{"compound": "Cr2FeRuN", "space_group": "P4/mmm, #123", "system": "biaxially strained by +2% in the (110) plane", "method": "DFT (PBE)", "electronic DOS in a window of about ±0.2 eV centered on the Fermi energy [states/eV per atom]": 1.262}